Simulation summary

compound; symmetry; system; method; remark; result
TaW3Si8; P4/mmm; -; vdW-DF-cx; -; density of states within about 0.4 eV of the Fermi energy 0.224 states/eV per atom
(0001) LiZn3 surface; P63/mmc, No. 194; 4.4 Å slab; DFT-PBEsol; -; density of states within about 0.2 eV of the Fermi energy 0.421 states/eV per atom
Ta2Ti2P3N; I4/mmm, No. 139; -; SevenNet-0 (machine-learned potential); -; average volume per atom 14.5 A^3/atom
HfSnSe4; P-3m1, No. 164; Sb_Sn center, 1 out of 4; PBE+rVV10L; doubtful: it includes the strain energy of another functional's geometry; ΔE_sub 0.76 eV